Computed values

- Mg3Ni2Sr (P6/mmm, no. 191): AM05 near-Fermi-level density of states (DOS, window half-width ≈ 0.4 eV) 0.552 states/eV per atom
- Mn2ZnZr3(110) (P4/mmm, no. 123), 4.5 Å film: GGA-PBEsol net magnetic moment μ 0.41 μ_B/atom
- Mg2Co2Ge (P4/mbm), In substituting for Ge, 25% In: DFT-LDA near-Fermi-level density of states (DOS, window half-width ≈ 0.4 eV) 0.647 states/eV per atom, net spin magnetic moment per cell 0.005 μB, highest spin moment of any atom 0.001 μB
- Cu2GeLaSi (I4mm, no. 107): HISS near-Fermi-level density of states (DOS, window half-width ≈ 0.4 eV) 0.216 states/eV per atom
- Ga2HfPd3 (P-3m1, no. 164), lithium on the palladium site (next to 7 Ga, 1 Hf and 6 Pd), 1 in 18: PET-MAD-S 1.6 (machine-learned potential) substitutional energy 0.33 eV
- BPTa2 (P6_3/mmc, no. 194), neutral native phosphorus interstitial, 32-atom cell, from the pure elements: SCAN (remark: doubtful: it includes the strain energy of another functional's geometry) formation energy E_f 3.44 eV
- CGeSn2 (Pmc2_1, no. 26): mBEEF computed E_gap 0.00 eV
- AgAu6 (P4/mmm, no. 123), zinc on the silver site, 1 in 4: DFT-LDA near-Fermi-level density of states (DOS, window half-width ≈ 0.4 eV) 0.263 states/eV per atom
- MnFeNi2 (R3m), (11-20) surface, 3.7 Å film: HSE06 hybrid DFT (remark: doubtful: the result may owe much to the strain of another method's geometry) near-Fermi-level density of states (DOS, window half-width ≈ 0.2 eV) 0.172 states/eV per atom, spin polarisation of the electronic states near the Fermi level 25.75 %, highest spin moment of any atom 4.158 μB
- L12 AuCu3 (Pm-3m), In substituting for Cu, 1 in 24: AM05 near-Fermi-level density of states (DOS, window half-width ≈ 0.4 eV) 0.307 states/eV per atom
- Al4O10TiZr (Amm2, no. 38): DSH computed largest E_g near the Fermi energy 6.876 eV, computed electronic gap between occupied and empty levels 6.876 eV
- InNaSeTe (Cc, no. 9), bismuth on the tellurium site, 1 in 8: r2SCAN meta-GGA (remark: doubtful: it includes the strain energy of another functional's geometry) substitutional energy 1.78 eV
- CoMg4 (C2/c, no. 15): HISS near-Fermi-level density of states (DOS, window half-width ≈ 0.2 eV) 0.310 states/eV per atom, spin polarisation of the electronic states near the Fermi level -9.85 %, highest spin moment of any atom 1.841 μB
- BaLaNO(11-20) (R3m, no. 160), 11.3 Å film: HSE06 hybrid DFT conduction band minimum below the vacuum level 0.99 eV
- Au2CuZn4 (R-3m, no. 166), neutral copper vacancy defect, 28-atom cell: GGA-PBEsol (remark: doubtful) near-Fermi-level density of states (DOS, window half-width ≈ 0.4 eV) 0.258 states/eV per atom
- AuBr6Cs2Mn (I4/mmm, no. 139): HLE16 (remark: doubtful: the gap is so narrow that the bands may be inverted) effective mass of electrons 0.35 m₀
- L21 AlCo2Nb, magnesium on the cobalt site, 6.25% Mg: GGA-PBEsol near-Fermi-level density of states (DOS, window half-width ≈ 0.4 eV) 0.550 states/eV per atom, spin polarisation of the electronic states near the Fermi level -1.72 %, net spin magnetic moment per cell 14.73 μB, highest spin moment of any atom 1.081 μB
- PdRh2 (P-3m1, no. 164), gold on the palladium site, 1 in 9: DFT-LDA (remark: doubtful: it includes the strain energy of another functional's geometry) substitutional energy 0.23 eV
- SnGe2SSe2 (P3m1): r2SCAN meta-GGA a-axis lattice constant 3.952 angstrom, unit-cell parameter c 21.56 angstrom
- MnP-type palladium monogermanide: r2SCAN+rVV10 near-Fermi-level density of states (DOS, window half-width ≈ 0.4 eV) 0.270 states/eV per atom
- RuPt2CuAl8 (P422), Co substituting for Pt (next to 8 Al and 2 Cu), 1 in 8: r2SCAN meta-GGA a-axis lattice constant 5.990 angstrom, unit-cell parameter c 5.460 angstrom, average distance from the dopant site to its 10 nearest neighbors 2.530 angstrom, ΔV/V (per-atom volumes) 3.618 %
- ZrTi2Pt9 (P4/mmm), neutral Pt vacancy (site 3 of 4), 24-atom cell: TM (remark: doubtful: the average over energy may be far from the value at the Fermi level itself, and can even change the other way) near-Fermi-level density of states (DOS, window half-width ≈ 0.4 eV) 0.586 states/eV per atom
- BiCaNa3Sb2Sr2 (Amm2, no. 38), neutral bismuth vacancy defect, 36-atom cell: vdW-DF2 (remark: doubtful: the moment doesn't fit the electron count, so bands are partly filled on this k-mesh) net spin magnetic moment per cell 0.891 μB, highest spin moment of any atom 0.040 μB
- Sc4TiIr5 (P4/mmm), (110) surface, 8.7 Å film: DFT-LDA workfunction 4.00 eV